Simulation summary

According to GGA-PBE, ordered In0.6Ga0.4P0.8As0.2(11-20) (R3m) (8.2 Å film) has a calculated band gap of 1.30 eV.